| Compound | Symmetry | Theory | Result | lab value |
|---|---|---|---|---|
| WRuB2 | Pmc21 | DFT-r2SCAN | total magnetic moment per atom 0.0 μB/atom | - |
| Li2MnTeSe | R3m, no. 160 | DFT-r2SCAN | density ρ 3.85 g cm⁻³; signed distance to the hull of all other phases (positive above) 32 meV per atom; cohesive energy 3.30 eV/atom | - |
| V2W3Si3C | P63/mcm, no. 193 | DFT-PBE | formation energy per atom -0.3 eV/atom | - |
| 3R-CuFeO2 | - | DFT-PBE | density ρ 5.42 g cm⁻³; signed distance to the hull of all other phases (positive above) 43 meV per atom; cohesive energy 4.57 eV/atom | density 5.41 g/cm³ (delafossite) |